Computed values

Formula; Case; Theory; Remark; Result
homogeneous gas-phase abstraction Rh(η5-C5H4Et)(CO)2 + OH → Rh(cyclo[C(CHCH3)CHCHCHCH])(CO)2 + H2O; -; PW6B95-D3(BJ)//ωB97X-D3(BJ); the same calculation in ωB97M-V missed its lab check on transition metals' reaction enthalpies; reaction enthalpy at 298 K -129.7 kJ/mol
gas-phase protolysis Co(tmeda)Cl2 + (CH3)2NNH2 → Co(CH3N(CH3)NH)(tmeda)Cl + HCl; tmeda: tetramethylethylenediamine; ωB97M-V//ωB97X-D3(BJ); this method missed its lab check on transition metals' reaction enthalpies; "reaction enthalpy at 298 K 114.0 kJ/mol; Gibbs energy of reaction at 100 °C and 1 bar 127.5 kJ/mol; Gibbs energy of reaction at 200 °C and 1 bar 131.6 kJ/mol; Gibbs energy of reaction at 300 °C and 1 bar 135.6 kJ/mol; Gibbs energy of reaction at 400 °C and 1 bar 139.6 kJ/mol"
the gas-phase ligand exchange TiHCpCl2 + BH3 → TiH2CpCl + BH2Cl; -; r2SCAN-D4//ωB97X-D3(BJ); not checked against measurements; reaction enthalpy at 298 K 99.0 kJ/mol
reaction CrO2Cl2 + CH3CH(CH3)OH → CrO2(CH3CH(CH3)O)Cl + HCl in the gas phase; -; ωB97M-V//ωB97X-D3(BJ); this method missed its lab check on transition metals' reaction enthalpies; "reaction enthalpy at 298 K -13.6 kJ/mol; Gibbs energy of reaction at 100 °C and 1 bar -1.4 kJ/mol; Gibbs energy of reaction at 200 °C and 1 bar 2.4 kJ/mol; Gibbs energy of reaction at 300 °C and 1 bar 6.1 kJ/mol; Gibbs energy of reaction at 400 °C and 1 bar 9.9 kJ/mol"
protolytic ligand substitution of IrCl3(g) with (CH3)2NNH2(g) that produces Ir(CH3N(CH3)NH)Cl2(g) and releases HCl(g); -; ωB97M-V//ωB97X-D3(BJ); "this method missed its lab check on transition metals' reaction enthalpies; strong spin-orbit coupling is left out"; "reaction enthalpy at 298 K -95.3 kJ/mol; Gibbs energy of reaction at 100 °C and 1 bar -76.5 kJ/mol; Gibbs energy of reaction at 200 °C and 1 bar -71.4 kJ/mol; Gibbs energy of reaction at 300 °C and 1 bar -66.6 kJ/mol; Gibbs energy of reaction at 400 °C and 1 bar -61.8 kJ/mol"
vapor-phase ligand metathesis of Rh(CH2CHCH2)3 with GeH4 giving RhH(CH2CHCH2)2 and GeH3CH2CHCH2; -; ωB97M-V//ωB97X-D3(BJ); not checked against measurements; "reaction enthalpy at 298 K 36.3 kJ/mol; Gibbs energy of reaction at 100 °C and 1 bar 13.8 kJ/mol; Gibbs energy of reaction at 200 °C and 1 bar 8.1 kJ/mol; Gibbs energy of reaction at 300 °C and 1 bar 2.4 kJ/mol; Gibbs energy of reaction at 400 °C and 1 bar -3.1 kJ/mol"
gas-phase abstraction Rh(MeCp)(chd) + OH → Rh(cyclo[CH2CHCHCHCHCH])(MeCp) + H2O; chd: 1,3-cyclohexadiene; PBE0-D3(BJ)//ωB97X-D3(BJ); the same calculation in ωB97M-V missed its lab check on transition metals' reaction enthalpies; reaction enthalpy at 298 K -142.5 kJ/mol
formation of Co(SiCl3)Cl from CoCl2 and SiCl2 via gas-phase insertion; -; r2SCAN-D4//ωB97X-D3(BJ); "the same calculation in ωB97M-V missed its lab check on transition metals' reaction enthalpies; a ground state's spin is unsure"; reaction enthalpy at 298 K -106.8 kJ/mol
gas-phase ligand exchange MoOCl3 + Al(N(CH3)2)3 → MoO(N(CH3)2)Cl2 + Al(N(CH3)2)2Cl; -; PBE0-D3(BJ)//ωB97X-D3(BJ); not checked against measurements; reaction enthalpy at 298 K -88.4 kJ/mol
gas-phase protolysis Ir(cod)Cp + HI → Ir(cod)I + CpH; cod: 1,5-cyclooctadiene; PW6B95-D3(BJ)//ωB97X-D3(BJ); the same calculation in ωB97M-V missed its lab check on transition metals' reaction enthalpies; reaction enthalpy at 298 K 74.5 kJ/mol
gas-phase reaction CH2CCHNH2 → CHCCHNH2 + H; -; ωB97M-V//PBE0-D3(BJ); not checked against measurements; reaction enthalpy at 298 K 356.0 kJ/mol
homogeneous gas-phase protolytic reaction between WH3(O)Cl and H2 producing WH4(O) and HCl; -; r2SCAN-D4//ωB97X-D3(BJ); the same calculation in ωB97M-V missed its lab check on transition metals' reaction enthalpies; reaction enthalpy at 298 K 193.8 kJ/mol
formation of WBr4 and SiBrCl3 from WBr5 and SiCl3 via gas-phase abstraction; -; ωB97M-V//ωB97X-D3(BJ); "this method missed its lab check on transition metals' reaction enthalpies; strong spin-orbit coupling is left out"; "reaction enthalpy at 298 K -223.4 kJ/mol; Gibbs energy of reaction at 100 °C and 1 bar -217.7 kJ/mol; Gibbs energy of reaction at 200 °C and 1 bar -215.7 kJ/mol; Gibbs energy of reaction at 300 °C and 1 bar -213.5 kJ/mol; Gibbs energy of reaction at 400 °C and 1 bar -211.3 kJ/mol"
homogeneous gas-phase protolytic reaction between Ti(CH3)Cl3 and H2O2 producing Ti(CH3)(OOH)Cl2 and HCl; -; r2SCAN-D4//ωB97X-D3(BJ); the same calculation in ωB97M-V missed its lab check on transition metals' reaction enthalpies; reaction enthalpy at 298 K -8.3 kJ/mol
homogeneous gas-phase protolytic reaction between Hf(CH3O)I3 and CH3OH producing Hf(CH3O)2I2 and HI; -; r2SCAN-D4//ωB97X-D3(BJ); the same calculation in ωB97M-V missed its lab check on transition metals' reaction enthalpies; reaction enthalpy at 298 K -9.7 kJ/mol
the gas-phase ligand exchange GeCl4 + GeH4 → GeHCl3 + GeH3Cl; -; r2SCAN-D4//ωB97X-D3(BJ); not checked against measurements; reaction enthalpy at 298 K -4.6 kJ/mol